DFT results

When Li2CuScO4 (I-4m2) is calculated with DFT-r2SCAN, the site magnetic moment (max.) is 0.71 μB, the volume magnetization μ_0M is 0.00 T and the lowest energy among non-FM spin configurations, referenced to FM is -95 meV per magnetic atom. When Cl₃Ti (C2/m) is calculated with r²SCAN+rVV10, the ρ is 2.76 g/cm3, the formation energy with respect to competing phases is 32 meV atom⁻¹ and the cohesive energy is 4.17 eV atom⁻¹. In the lab, Cl3Ti (hexagonal) shows a density of 2.64 g/cm³ (298 K). In the lab, Cl3Ti (phase not stated) shows a cohesive energy of 3.93 eV per atom (heats of formation).